DFT results

rev-vdW-DF2 predicts that the band of the O-H stretch of weakly hydrogen-bonded OH bonded to Si (the lower in wavenumber of 2 such; 2 modes per cell) at the reacting site before the step O-H* + SiMe3(NEt2) → O-SiMe2(NEt2)* + CH4 on OH-terminated α-cristobalite SiO₂(101) with 4.9 single Si-OH groups per nm² (A_cell = 1.6 nm²) has a d_avg of the bonds involved in the stretching mode of 0.981 Å.